First-principles data

- Ta2AlC [#194], Ge_Ta: RPBE on r2SCAN geometries (remark: not checked against measurements) Ge impurity formation energy, referenced to bulk Ge and bulk Ta 3.93 eV
- reaction Pt(CH2CHCH2)2* → Pt(CH2CHCH2)(CH2CHCH)* + H* on Si-terminated PtSi(011) (axes b < a < c) precovered with 3.8 CH3 per nm², 1.58 nm² cell: rev-vdW-DF2 (remark: this method missed its lab check on clean surfaces' barriers; the barrier may be too high, as the path starts above the reactants' lowest state; the layer rearranges into a higher form than its reference, and a lower one may exist; the barrier may be too low, as DFT didn't follow the whole path) apparent activation barrier, referenced to the gas-phase reactant -0.92 eV, change in apparent activation energy relative to the clean surface, both measured from the gas phase 1.99 eV
- Mo [Im-3m], cleavage through a sheet of Zr on Mo sites in the (100) plane, 2.52 Zr per nm² or 1 per 4 primitive cells of the plane, neutral cell, cut between atomic planes 1.58 Å apart: r2SCAN (remark: r2SCAN probably overstates the clean faces' magnetism) maximum local magnetic moment at a rigid opening of 2.2 Å 0.87 μB, maximum local magnetic moment at large rigid separation 1.08 μB
- gaseous Si(OH)(OEt)2, name: diethoxo(hydroxo)silicon: G0W0@ωB97X-D3(BJ)//ωB97X-D3(BJ) (remark: not checked against measurements) ionization energy of occupied level 19, counted from the highest, degenerate levels grouped 20.7 eV, ionization energy of occupied level 20, counted from the highest, degenerate levels grouped 24.2 eV, ionization energy of occupied level 21, counted from the highest, degenerate levels grouped 30.9 eV, ionization energy of occupied level 22, counted from the highest, degenerate levels grouped 31.6 eV
- compacted amorphous SiO2, reaction Si-O + NH3 → Si-NH2 + H-O of one molecule with one Si-O bond, at one 1.62 Å bond picked as typical, with the attacked Si bonded to 4 O, and the leaving O to 2 Si at an angle of 137° to the bond: r2SCAN+rVV10 (remark: not checked against measurements; the glass is a bond-switching model; other bonds change too) pre-reactive complex energy relative to the separated reactants (free molecule and empty glass) -0.04 eV
- hexafluoroacetylacetone (enol) adsorbed on amorphous Al2O3 with 7.2 F per nm², coverage 0.90 per nm², intact: r2SCAN+rVV10 (remark: not checked against measurements; one small patch, and a learned potential made the glass; the surface is metastable, as it has a lower form) E_slab+ads − E_slab − E_ads,free -1.51 eV
- polar orthorhombic (Pca21) ZrO2 with Ba on 6.25% of the cation sites and compensating vacancies on 3.12% of the O sites, clamped to the polar phase's (001) plane at -2% biaxial strain, in its own lowest orientation, one quasi-random Zr30Ba2O62 cell: HSE06 on r2SCAN+rVV10 geometries (remark: not checked against measurements) relative energy (polar Pca2_1 film = 0) -20.9 meV per formula unit
- amorphous 1:3:2 indium-gallium-zinc oxide, Ga atom (bonded to 4 O; 1.93 Å from the defect) at an O vacancy (charge +2; the missing O was bonded to 2 Ga and 1 Zn; nearest metals Ga at 1.9 Å, Zn at 2.1 Å, Ga at 2.6 Å, Ga at 3.2 Å and Zn at 3.3 Å): r2SCAN (remark: not checked against measurements; a learned potential made the glass; without the cell's charged background, about 0.2 eV higher per unit of positive charge; with the core hole its sign may differ) initial-state chemical shift of the Ga 1s binding energy from its mean in the defect-free film 0.55 eV, initial-state Ga 1s core-level binding energy shift relative to the same atom in the defect-free structure 0.35 eV